Simulation summary

Crystal  Space group  Case  Theory  Remark  Result
Hf₄ZrSe₈Te₂  P3m1  neutral Te-on-Se antisite defect (Te_Se) (site 3 of 8), 45-atom cell  r2SCAN+D3(BJ)-ATM  -  electronic DOS in a window of about ±0.4 eV centered on the Fermi energy 0.167 states/eV per atom
ZrGe₅N₈  I4̄  -  PET-MAD-S 1.6 (machine-learned potential)  doubtful: the cell is unstable against strain in DFT  bulk modulus B 180 GPa
AuAgCu₂  Pmmm  -  rVV10  -  electronic DOS in a window of about ±0.2 eV centered on the Fermi energy 0.276 states/eV per atom; mean Fermi speed 10.29 10⁵ m/s
H₂Cd₂SO₆  C2/c  Zn atom occupying a Cd lattice site (Zn_Cd), 1 in 8  DFT-HSE06  -  theoretical width of the largest electronic gap close to E_F 4.661 eV; theoretical electronic gap between occupied and empty levels 4.661 eV
Mn₂FeTaO₆  R3  -  DFT-HSE06  -  theoretical width of the largest electronic gap close to E_F 2.458 eV; theoretical electronic gap between occupied and empty levels 2.458 eV; largest single-site spin moment (m_max) 4.347 μB
Al₃BN₂P₂  P3m1  neutral O at an interstitial site (Oᵢ), 32-atom cell  vdW-DF-cx  -  electronic DOS in a window of about ±0.4 eV centered on the Fermi energy 0.078 states/eV per atom
MgScNO  P4/mmm  neutral vacant O site (Va_O), 32-atom cell  r2SCANh  doubtful  theoretical width of the largest electronic gap close to E_F 0.939 eV
Y₂CrCo₂Al  C2/m  -  DFT-PBEsol  -  electronic DOS in a window of about ±0.4 eV centered on the Fermi energy 1.175 states/eV per atom; spin polarization ratio near the Fermi energy 5.90 %; largest single-site spin moment (m_max) 1.885 μB
Ba₂RhH₅  I4mm  -  DFT-HSE06  -  cell volume per atom 16 Å^3/atom
Ba₂RuO₂Se₂  C2/m  (010) face, 8.0 Å film  DFT-r2SCAN  -  surface energy per unit area 0.7 J m-2
CoPt₆Ni₅  P4/mmm  neutral vacant Ni site (Va_Ni) (site 2 of 3), 48-atom cell, from the pure elements  DFT-PBEsol  -  formation energy E_f 1.4 eV
TiMnCoPt  F4̄3m  Hf atom occupying a Ti lattice site (Hf_Ti), 1 in 8  DFT-PBEsol  -  electronic DOS in a window of about ±0.4 eV centered on the Fermi energy 0.877 states/eV per atom; spin polarization ratio near the Fermi energy -13.26 %; net spin magnetisation per cell 42.47 μB; largest single-site spin moment (m_max) 3.536 μB
Au₂In  I4/mcm  (101) face, 11.4 Å film  DFT (LDA)  -  electron work function 4.8 eV
FePt₅  P6̄2m  (101̄0) face, 4.1 Å film  PBEsol+DMFT  -  maximum long-time d-shell magnetic moment in the paramagnetic phase 3.006 μB; largest instantaneous d-shell magnetic moment 3.127 μB
NiCu₂Al₂  R3m  -  DFT (LDA)  -  electronic DOS in a window of about ±0.4 eV centered on the Fermi energy 0.495 states/eV per atom
Cu₂GeO₃  Cc  -  HISS  -  CBM effective mass 0.52 m_e